DFT results

| formula | space group | case | functional | remark | E_surf [J/m^2] |
|---|---|---|---|---|---|
| fluorite-type In2Au | - | (111) surface, thickness t = 7.7 Å | PET-MAD-S 1.6 (machine-learned potential) | - | 0.63 |
| MoPt2-type Ni2V | - | (010) surface, thickness t = 8.8 Å | optB86b-vdW | doubtful: it includes the strain energy of another functional's geometry | 3.23 |
| B27 TiSi | - | (010) surface, thickness t = 3.6 Å | DFT-PBE | - | 1.94 |
| GaAl2P2As | Imm2 | (010) surface, 7.8 Å film | DFT (r2SCAN) | - | 0.92 |
| Sc2GaN3 | P-3m1 | (10-10) surface, 10.9 Å film | DFT-PBE | - | 2.56 |
| quartz-type GeO2 | - | (0001) surface, thickness t = 9.6 Å | rev-vdW-DF2 | - | 1.03 |
| AlSb | - | (110) surface, thickness t = 11.0 Å | rSCAN | doubtful: it includes the strain energy of another functional's geometry | 0.64 |
| ordered In0.2Ga0.4Al0.4Sb | R3m | (11-20) surface, thickness t = 8.9 Å | DFT (LDA) | doubtful: it includes the strain energy of another functional's geometry | 0.60 |